Calculated properties

1. α-LiFe5O8: r²SCAN ΔEf -1.8 eV/atom
2. Mo2P2O11 (space group Cm, monoclinic): r2SCAN+U net magnetization 0.0 μ_B/atom
3. MgHf2Os (space group Fm-3m, cubic): r²SCAN ΔEf -0.3 eV/atom
4. Li2Ca2GaAlN4 (space group P21, monoclinic): r2SCAN+rVV10 modulus of elasticity in shear 97 GPa, E 228 GPa
5. Ba6PdTi2O11 (space group Immm, orthorhombic): r2SCAN+rVV10 with independent particles and HSE06's gap, where absorption reaches 1 per μm (remark: by direct transitions alone, 0.54 eV above the indirect gap) photon energy at which the absorption coefficient reaches 1 μm⁻¹ 4.07 eV
6. K3Sc2As3O12 (space group Ia-3d), temperature: 300: Boltzmann equation in PET-MAD, on a structure that the potential relaxed and DFT didn't coherence fraction κC/κL at 300 K (MLIP, BTE) 18.23 %, τ_4ph⁻¹/τ_tot⁻¹ for heat-carrying phonons at T = 300 K (machine-learned potential, Boltzmann equation) 3.7 %, MLIP-BTE mean free path Λ50 at 50% thermal conductivity accumulation at 300 K 43.9 nm, 300 K lattice thermal conductivity (LTC) along a from the Peierls–Boltzmann equation using a machine-learned potential 4.60 W m⁻¹ K⁻¹, MLIP-based phonon thermal conductivity in the b direction at 300 K from Boltzmann transport theory 4.60 W m⁻¹ K⁻¹, κph ∥ c (300 K, BTE, ML potential) 4.60 W m⁻¹ K⁻¹
7. MgNb3O5 (space group P-1, triclinic): r2SCAN+U average volume per atom 13 Å3/atom
8. Ba6Bi7O21 (space group R-3, rhombohedral): r²SCAN modulus of elasticity in shear 69 GPa, E 173 GPa
9. Tl2MgNiAl4F18 (space group P-1): HSE06 calculated Eg^dir 5.41 eV
10. layered LiTiO2 (space group R-3m): r²SCAN width of the transparency window above the lowest plasmon 2.75 eV, spectral bandwidth of optical hyperbolicity 0.82 eV, CIELAB chroma C*ab 43, CIELAB L* 39, colour coordinate a* 41, b* value 14
11. Li2PdSi (space group R-3m, rhombohedral): r²SCAN ΔEf -0.5 eV/atom
12. AgGaGe2P4 (space group I-42m, tetragonal): HSE06 calculated band gap 0.5 eV
13. Cu2CdSiTeSe3 (space group Cm): strained cells' levels (r2SCAN, without spin-orbit coupling) deformation potential Ξ of the conduction band 5.5 eV
14. LiMgAuAl2O5 (space group P21/m, monoclinic): r2SCAN+rVV10 average volume per atom 10 Å3/atom
15. Mg8Pd9Sn8 (space group F-43m, cubic), (111) facet: r²SCAN surface energy γ 0.9 J m-2
16. KInSb3P (space group Pnma), temperature: 300, doping: 19: r2SCAN's bands with HSE06's correction to the gap (with spin-orbit coupling) calculated band gap with SOC (negative for band overlap) 0.88 eV